First-principles data

[r2SCAN+rVV10] α-AlF3(01-12) at its sixfold site, vacancy left by removing a top Al atom (originally bonded to 6 F) and 3 F, 1.92 nm² cell (remark: not checked against measurements): change in energy once the other metal atoms can change sites = -0.29 eV
[rev-vdW-DF2//r2SCAN+rVV10] GaF3(01-12) (6-fold coordinated site), vacancy left by removing a top Ga atom (originally bonded to 6 F) and 3 F, simulation cell with a 2.01 nm² cross-section parallel to the surface (remark: not checked against measurements): change in energy once the other metal atoms can change sites = -0.96 eV
[rev-vdW-DF2//r2SCAN+rVV10] (110) surface of CuCl, vacancy left by removing a top Cu atom (originally bonded to 3 Cl) and 1 Cl, simulation cell with a 1.60 nm² cross-section parallel to the surface (remark: not checked against measurements; the whole slab distorted, so it may not be the real surface): change in energy once the other metal atoms can change sites = -0.13 eV
[ωB97M-V//r2SCAN+rVV10] (110) surface of NiF2, vacancy left by removing a top Ni atom (originally bonded to 5 F) and 2 F, simulation cell with a 1.20 nm² cross-section parallel to the surface (remark: not checked against measurements): change in energy once the other metal atoms can change sites = -1.17 eV